First-principles data

Cr4MoW5 (space group P4/mmm) by DFT (r2SCAN) → ω_p 4.86 eV, RMS Fermi velocity 5.29 ×10⁵ m/s, ρ_0λ product 11.8 ×10⁻¹⁶ Ω m², minimum unscreened plasma frequency 4.20 eV, ω_p,max 5.16 eV, electrical resistivity times electron mean free path (ρ·λ) for transport along the best axis 10.8 ×10⁻¹⁶ Ω m²
Ga5Al2 (space group P4/mbm) by DFT (r2SCAN) → ω_p 9.04 eV, RMS Fermi velocity 12.4 ×10⁵ m/s, ρ_0λ product 8.01 ×10⁻¹⁶ Ω m², minimum unscreened plasma frequency 8.94 eV, ω_p,max 9.09 eV, electrical resistivity times electron mean free path (ρ·λ) for transport along the best axis 7.90 ×10⁻¹⁶ Ω m²
Ba2CeO6Y (space group P21/c) by DFT (r2SCAN) → ω_p 1.80 eV, RMS Fermi velocity 1.99 ×10⁵ m/s, ρ_0λ product 32.5 ×10⁻¹⁶ Ω m², minimum unscreened plasma frequency 1.77 eV, ω_p,max 1.83 eV, electrical resistivity times electron mean free path (ρ·λ) for transport along the best axis 31.7 ×10⁻¹⁶ Ω m²
PtIrTe4 (space group P2/m) by r2SCAN+rVV10 → ω_p 4.10 eV, RMS Fermi velocity 8.13 ×10⁵ m/s, ρ_0λ product 25.5 ×10⁻¹⁶ Ω m², minimum unscreened plasma frequency 3.29 eV, ω_p,max 4.50 eV, electrical resistivity times electron mean free path (ρ·λ) for transport along the best axis 21.2 ×10⁻¹⁶ Ω m²
Ga3In3Sn (space group P63/m) by DFT (r2SCAN) → ω_p 7.99 eV, RMS Fermi velocity 11.5 ×10⁵ m/s, ρ_0λ product 9.40 ×10⁻¹⁶ Ω m², minimum unscreened plasma frequency 7.52 eV, ω_p,max 8.85 eV, electrical resistivity times electron mean free path (ρ·λ) for transport along the best axis 7.88 ×10⁻¹⁶ Ω m²
Mg2Ni3P (space group R-3m) by DFT (r2SCAN) → ω_p 5.00 eV, RMS Fermi velocity 4.87 ×10⁵ m/s, ρ_0λ product 10.5 ×10⁻¹⁶ Ω m², minimum unscreened plasma frequency 3.67 eV, ω_p,max 6.93 eV, electrical resistivity times electron mean free path (ρ·λ) for transport along the best axis 6.03 ×10⁻¹⁶ Ω m²
IrNbSi (space group Pnma) by DFT (r2SCAN) → ω_p 1.85 eV, RMS Fermi velocity 3.22 ×10⁵ m/s, ρ_0λ product 47.7 ×10⁻¹⁶ Ω m², minimum unscreened plasma frequency 1.62 eV, ω_p,max 2.10 eV, electrical resistivity times electron mean free path (ρ·λ) for transport along the best axis 37.7 ×10⁻¹⁶ Ω m²
Co3Fe2Ge (space group P-3m1) by DFT (r2SCAN) → ω_p 5.78 eV, RMS Fermi velocity 9.53 ×10⁵ m/s, ρ_0λ product 14.8 ×10⁻¹⁶ Ω m², minimum unscreened plasma frequency 5.71 eV, ω_p,max 5.81 eV, electrical resistivity times electron mean free path (ρ·λ) for transport along the best axis 14.4 ×10⁻¹⁶ Ω m²
FeNNi2Zn (space group P4/mmm) by DFT (r2SCAN) → ω_p 3.06 eV, RMS Fermi velocity 3.33 ×10⁵ m/s, ρ_0λ product 18.5 ×10⁻¹⁶ Ω m², minimum unscreened plasma frequency 2.71 eV, ω_p,max 3.22 eV, electrical resistivity times electron mean free path (ρ·λ) for transport along the best axis 17.0 ×10⁻¹⁶ Ω m²
CdNi4Pu (space group F-43m) by DFT (r2SCAN) → ω_p 2.06 eV, RMS Fermi velocity 1.66 ×10⁵ m/s, ρ_0λ product 21.5 ×10⁻¹⁶ Ω m², transport spin polarization -29 %
CrIrTe4 (space group C2/m) by r2SCAN+rVV10 → ω_p 3.07 eV, RMS Fermi velocity 4.15 ×10⁵ m/s, ρ_0λ product 23.5 ×10⁻¹⁶ Ω m², minimum unscreened plasma frequency 1.99 eV, ω_p,max 3.86 eV, electrical resistivity times electron mean free path (ρ·λ) for transport along the best axis 15.0 ×10⁻¹⁶ Ω m²
AsLa6P3Se2 (space group C2/m) by r2SCAN+rVV10 → ω_p 3.58 eV, RMS Fermi velocity 6.66 ×10⁵ m/s, ρ_0λ product 26.2 ×10⁻¹⁶ Ω m², minimum unscreened plasma frequency 3.48 eV, ω_p,max 3.67 eV, electrical resistivity times electron mean free path (ρ·λ) for transport along the best axis 25.1 ×10⁻¹⁶ Ω m²
AlBaMg11 (space group C2/m) by DFT (r2SCAN) → ω_p 4.01 eV, RMS Fermi velocity 6.11 ×10⁵ m/s, ρ_0λ product 20.1 ×10⁻¹⁶ Ω m², minimum unscreened plasma frequency 3.37 eV, ω_p,max 4.84 eV, electrical resistivity times electron mean free path (ρ·λ) for transport along the best axis 14.5 ×10⁻¹⁶ Ω m²
Nb4In2CN (space group P-3m1) by DFT (r2SCAN) → ω_p 4.30 eV, RMS Fermi velocity 4.62 ×10⁵ m/s, ρ_0λ product 13.1 ×10⁻¹⁶ Ω m², minimum unscreened plasma frequency 2.46 eV, ω_p,max 4.97 eV, electrical resistivity times electron mean free path (ρ·λ) for transport along the best axis 10.2 ×10⁻¹⁶ Ω m²
Al3Pt2Sr (space group C2/m) by DFT (r2SCAN) → ω_p 3.84 eV, RMS Fermi velocity 5.23 ×10⁵ m/s, ρ_0λ product 18.8 ×10⁻¹⁶ Ω m², minimum unscreened plasma frequency 2.82 eV, ω_p,max 4.94 eV, electrical resistivity times electron mean free path (ρ·λ) for transport along the best axis 12.1 ×10⁻¹⁶ Ω m²
AlMoNbTi (space group F-43m) by DFT (r2SCAN) → ω_p 1.20 eV, RMS Fermi velocity 3.23 ×10⁵ m/s, ρ_0λ product 122 ×10⁻¹⁶ Ω m²
La5Al9 (space group R-3m) by DFT (r2SCAN) → ω_p 2.66 eV, RMS Fermi velocity 3.03 ×10⁵ m/s, ρ_0λ product 23.5 ×10⁻¹⁶ Ω m², minimum unscreened plasma frequency 2.51 eV, ω_p,max 2.73 eV, electrical resistivity times electron mean free path (ρ·λ) for transport along the best axis 22.8 ×10⁻¹⁶ Ω m²
Ca2LaAg2Al7 (space group R-3m) by DFT (r2SCAN) → ω_p 3.95 eV, RMS Fermi velocity 5.47 ×10⁵ m/s, ρ_0λ product 19.0 ×10⁻¹⁶ Ω m², minimum unscreened plasma frequency 2.89 eV, ω_p,max 4.38 eV, electrical resistivity times electron mean free path (ρ·λ) for transport along the best axis 15.5 ×10⁻¹⁶ Ω m²
Li2MgO4Rh (space group P2/m) by DFT (r2SCAN) → ω_p 1.36 eV, RMS Fermi velocity 1.24 ×10⁵ m/s, ρ_0λ product 35.2 ×10⁻¹⁶ Ω m², minimum unscreened plasma frequency 0.63 eV, ω_p,max 1.64 eV, electrical resistivity times electron mean free path (ρ·λ) for transport along the best axis 23.1 ×10⁻¹⁶ Ω m²
B3CrTi (space group Cmcm) by DFT (r2SCAN) → ω_p 2.44 eV, RMS Fermi velocity 2.05 ×10⁵ m/s, ρ_0λ product 18.9 ×10⁻¹⁶ Ω m², minimum unscreened plasma frequency 2.40 eV, ω_p,max 2.46 eV, electrical resistivity times electron mean free path (ρ·λ) for transport along the best axis 18.4 ×10⁻¹⁶ Ω m²
AgMnPd2 (space group P4/mmm) by DFT (r2SCAN) → ω_p 4.06 eV, RMS Fermi velocity 5.38 ×10⁵ m/s, ρ_0λ product 19.1 ×10⁻¹⁶ Ω m², minimum unscreened plasma frequency 4.03 eV, ω_p,max 4.12 eV, electrical resistivity times electron mean free path (ρ·λ) for transport along the best axis 18.9 ×10⁻¹⁶ Ω m²
Ni5Te4 (space group I4/m) by DFT (r2SCAN) → ω_p 3.50 eV, RMS Fermi velocity 3.50 ×10⁵ m/s, ρ_0λ product 15.1 ×10⁻¹⁶ Ω m², minimum unscreened plasma frequency 3.04 eV, ω_p,max 4.27 eV, electrical resistivity times electron mean free path (ρ·λ) for transport along the best axis 10.5 ×10⁻¹⁶ Ω m²
MnRhZr2 (space group Fm-3m) by DFT (r2SCAN) → ω_p 5.34 eV, RMS Fermi velocity 4.22 ×10⁵ m/s, ρ_0λ product 8.28 ×10⁻¹⁶ Ω m², transport spin polarization 26 %
Sc3Zn3Ga2 (space group Cmcm) by DFT (r2SCAN) → ω_p 2.77 eV, RMS Fermi velocity 2.99 ×10⁵ m/s, ρ_0λ product 22.1 ×10⁻¹⁶ Ω m², minimum unscreened plasma frequency 2.29 eV, ω_p,max 3.26 eV, electrical resistivity times electron mean free path (ρ·λ) for transport along the best axis 16.3 ×10⁻¹⁶ Ω m²